[r2SCAN+rVV10] a-Hf2Si2O5N2, reaction Si-N + HBr → Si-Br + H-N of one molecule with one Si-N bond, at one 1.78 Å bond picked for a low product and as typical, with the attacked Si bonded to 3 O and 1 N, and the leaving N to 3 Si at angles of 116° and 120° to the bond, in the product (remark: a learned potential made the glass; the molecule falls apart with next to no barrier): distance from the attacked Si to the leaving N = 3.58 Å, distance from the attacked Si to the molecule's Br = 2.15 Å, distance from the molecule's Br to the transferred H = 2.51 Å, distance from the leaving N to the transferred H = 1.02 Å
[r2SCAN+rVV10] a-Si2N2O, reaction Si-N + HCl → Si-Cl + H-N of one molecule with one Si-N bond, final state for a typical Si–N bond (1.76 Å), Si coordinated by 1 O and 3 N, leaving N coordinated by 3 Si, angles to the bond 134° and 139° (remark: a learned potential made the glass): distance from the attacked Si to the leaving N = 3.13 Å, distance from the attacked Si to the molecule's Cl = 2.08 Å, distance from the molecule's Cl to the transferred H = 2.75 Å, distance from the leaving N to the transferred H = 1.01 Å